Calculated properties

tetragonal TiNi₂Si₂ (space group I4/mmm), Hᵢ center by r²SCAN -> binding energy of one added H atom -0.67 eV, volume that one added H atom takes up 2.3 Å³, change of the cell's net moment with one H atom added -0.71 μB